Calculated properties

| Crystal | Space group | Case | Method | Calculated band gap [eV] |
|---|---|---|---|---|
| CuAgC4N6 | No. 38 | +2% biaxial (001) strain at constant perpendicular cell length | r²SCAN0 | 4.60 |